Compound; Symmetry; System; Theory; Lowest zone-centre optic mode frequency (negative when imaginary) [cm^-1]
ordered Sn0.25Si0.75; P-4m2, #115; +2.25% uniaxial deformation along [110]; PET-OMat-S (machine-learned potential); 99.55
Cd2SSe; P3m1; on the lattice of Hg2SSe; DFT-PBEsol; 39.67
LiGaTe2; R3m, #160; -; MACE-MPA-0 (machine-learned potential); 40.49
HfMoO5; Pm; -; PET-MAD-S 1.6+D3(BJ) (machine-learned potential); -282.0
CoPtGeSi; Pm, #6; -; MACE-MPA-0 (machine-learned potential); 73.65
AgCuPdAl; F-43m; -; DFT-PBEsol; 134.4
aktashite (Cu6Hg3As4S12); -; ε = +3% along [0001], all other strain components zero; MACE-MPA-0+D3(BJ) (machine-learned potential); 36.10
ordered GeS0.5Se1.5; C2, #5; -; DFT-PBE; 48.02